WC run on PdAuSb₂ in P3̄m1, (101̄0) surface, 11.1 Å thick film (remark: doubtful: it includes the strain energy of another functional's geometry) finished: surface formation energy = 0.67 J/m^2
SOGGA run on TiSiSb in P4/nmm, (100) surface, 7.2 Å thick film (remark: doubtful: it includes the strain energy of another functional's geometry) finished: surface formation energy = 1.74 J/m^2
PBEsol run on stannite Cu2CdGeSe4 in I-42m, (100) surface, 8.6 Å film finished: surface formation energy = 0.71 J/m^2
PBEsol run on MnNi₅ in Cmmm, (010) surface, 20.9 Å thick film finished: surface formation energy = 2.66 J/m^2
PBEsol run on SrCO₃ in Ama2, (110) surface, 8.0 Å thick film finished: surface formation energy = 0.44 J/m^2
HSE06 run on CsKSiH6 in F-43m, (110) surface, 5.7 Å film finished: surface formation energy = 0.13 J/m^2
r2SCAN run on La₆RhSn₂ in P6̄2m, (101̄0) surface, 7.3 Å thick film finished: surface formation energy = 0.88 J/m^2
HSE06 run on CaPdNiP₂ in I4̄m2, (100) surface, 8.0 Å thick film (remark: doubtful: it includes the strain energy of another functional's geometry) finished: surface formation energy = 1.06 J/m^2
vdW-DF run on perovskite YFeO₃, (100) surface, 5.5 Å thick film (remark: doubtful: it includes the strain energy of another functional's geometry) finished: surface formation energy = 1.09 J/m^2
r²SCAN+SOC run on BaIr₂BAs in I4mm, (100) surface, 11.9 Å thick film (remark: doubtful: it includes the strain energy of another functional's geometry) finished: surface formation energy = 1.23 J/m^2
BEEF-vdW run on MnCuGa in P6̄m2, (112̄0) surface, 6.1 Å thick film (remark: doubtful: it includes the strain energy of another functional's geometry) finished: surface formation energy = 1.30 J/m^2
PET-OMat-S (machine-learned potential) run on PtSbSe in P3m1, (11-20) surface, 15.5 Å film finished: surface formation energy = 0.66 J/m^2
SevenNet-l3i5 (machine-learned potential) run on Sr₂NF in Fd3̄m, (001) surface, 10.6 Å thick film finished: surface formation energy = 0.41 J/m^2
PET-OMat-S (machine-learned potential) run on CoCrO₄ in Cmcm, (110) surface, 4.5 Å thick film finished: surface formation energy = 0.43 J/m^2
HSE06 run on LaCrSe₃ in Pnma, (010) surface, 7.9 Å thick film (remark: doubtful: it includes the strain energy of another functional's geometry) finished: surface formation energy = 0.77 J/m^2
PBEsol run on Co2PtTe6 in P-31m, (11-20) surface, 6.7 Å film finished: surface formation energy = 0.76 J/m^2
HSE06 run on Hg₂SnSiAs₄ in I4̄, (100) surface, 9.0 Å thick film (remark: doubtful: it includes the strain energy of another functional's geometry) finished: surface formation energy = 0.54 J/m^2
r2SCAN run on Sc3Cu in Pnma, (010) surface, 8.7 Å film finished: surface formation energy = 1.52 J/m^2
r2SCAN run on Mg₈Pt₂Ni in C2/m, (110) surface, 8.5 Å thick film finished: surface formation energy = 1.04 J/m^2
PET-OMAD-S+D3(BJ) (machine-learned potential) run on Mg3HfTi2N6 in C2/m, (010) surface, 13.8 Å film finished: surface formation energy = 3.27 J/m^2
r2SCAN run on Ti₄Al in Imma, (100) surface, 6.6 Å thick film finished: surface formation energy = 2.06 J/m^2
HSE06 run on Ba₂HfSe₄ in I4/mmm, (100) surface, 5.1 Å thick film finished: surface formation energy = 0.28 J/m^2
MS0 run on MgSe₂ in C2/m, (010) surface, 8.9 Å thick film (remark: doubtful) finished: surface formation energy = 0.48 J/m^2
r2SCAN run on orthorhombic Pt₃Si, (100) surface, 13.8 Å thick film finished: surface formation energy = 1.74 J/m^2
r²SCAN+SOC run on Hf2CoN2 in I4/mmm, (001) surface, 5.8 Å film (remark: doubtful: it includes the strain energy of another functional's geometry) finished: surface formation energy = 1.38 J/m^2
r²SCAN+SOC run on NbRhPt3 in Cmcm, (001) surface, 7.7 Å film (remark: doubtful: it includes the strain energy of another functional's geometry) finished: surface formation energy = 2.47 J/m^2
PET-OMat-S (machine-learned potential) run on NiAuIn₂ in P3̄m1, (101̄0) surface, 7.2 Å thick film finished: surface formation energy = 0.62 J/m^2
WC run on PtNiSb₄ in P2/m, (110) surface, 6.3 Å thick film (remark: doubtful: it includes the strain energy of another functional's geometry) finished: surface formation energy = 0.79 J/m^2
PBEsol+SOC run on Cs₂CrF₆ in Fm3̄m, (110) surface, 6.3 Å thick film (remark: doubtful: it includes the strain energy of another functional's geometry) finished: surface formation energy = 0.14 J/m^2
HSE06 run on V₂MoO₆ in P4₂/mnm, (001) surface, 12.3 Å thick film (remark: doubtful: it includes the strain energy of another functional's geometry) finished: surface formation energy = -0.53 J/m^2
LDA run on BaPdZn₂ in Cmcm, (001) surface, 11.3 Å thick film (remark: doubtful: it includes the strain energy of another functional's geometry) finished: surface formation energy = 0.84 J/m^2
LDA run on hexagonal LaBr₃ in P6₃/m, (0001) surface, 20.0 Å thick film (remark: doubtful: it includes the strain energy of another functional's geometry) finished: surface formation energy = 0.44 J/m^2